| Crystal | Symmetry | System | Theory | Remark | Substitution energy E_sub [eV] |
|---|---|---|---|---|---|
| In2Al6As3Sb5 | R3m, rhombohedral | Ge-on-Sb substitution (site 5 of 5), substitution level 1/15 | r2SCAN meta-GGA | - | 0.95 |
| Ca2Ru3O8 | P1 | V substituting for Ru (site 2 of 3), 1 in 6 | GGA-PBEsol | doubtful | -4.97 |
| SnGe8Si3 | P3m1 | P substituting for Ge (site 1 of 8), 1 in 32 | HSE06 hybrid DFT | doubtful: it includes the strain energy of another functional's geometry | 0.56 |
| BaMg2SbBi | P3m1 | Te substituting for Sb, 1 in 9 | r2SCAN meta-GGA | - | -0.11 |
| Nb4N5 | I4/m, tetragonal | P-on-N substitution (5-fold site), substitution level 1/20 | SevenNet-l3i5 (machine-learned potential) | - | 1.64 |
| β-iron disilicide | - | Li-on-Fe substitution (site 1 of 2), substitution level 1/8 | GGA-PBEsol | - | 3.44 |
| Cu2AlBSe4 | I-4, tetragonal | Pb-on-B substitution, substitution level 1/4 | PET-OMat-S (machine-learned potential) | - | 0.49 |
| ZrTiSn2Se8 | P3m1, trigonal | Bi-on-Sn substitution (site 2 of 2), substitution level 1/6 | r2SCAN+rVV10 | - | 1.08 |